* orthorhombic Cu4 Si4 Y3 [Immm, No. 71], compare: mixture: PBE equilibrium volume V_0 (GGA-PBE) 16.94 A^3/atom, GGA-PBE formation energy E_form -0.653 eV per atom
* LaCoGe3 [I4mm]: r²SCAN net magnetic moment μ 0.0 μB/atom
* diamond (C), doped with 10^20.35 cm⁻³ B and 10^15.4 cm⁻³ N, grown at 1700 °C with 10^−1 bar of hydrogen, annealed at 700 °C: r2SCAN (remark: hydrogen from H2 or its compound with the anion, whichever gives it the lower chemical potential) log10 of the p-type carrier density in 1/cm³ 20.35, log₁₀(compensating charge density/cm⁻³) 12.08, thermodynamic supersaturation 0.0559 eV
* trigonal Ga1 Nb1 O6 Pb1 [P312, No. 149]: HSE06 calculated minimum vertical gap between the valence and conduction bands 2.95 eV
* (0001) trigonal Hg1 Pd3 Te2 surface [P-3m1, No. 164]: r2SCAN+rVV10 specific surface energy 0.4 J m⁻²
* (10-10) hexagonal B1 Li1 Pt3 surface [P-62m, No. 189]: r²SCAN specific surface energy 1.5 J m⁻²
* HfO2: polar orthorhombic HfO2 with 1 Al added, and 1 Hf and 2 O removed, in charge state +1, structure be6bdc: PBEsol energy difference ΔE with respect to the starting configuration 0.02 eV
* brannerite-type MgV2O6 [C2/m]: DD-r2SCANH DD-r²SCANH direct–fundamental gap difference E_g,dir − E_g 0.01 eV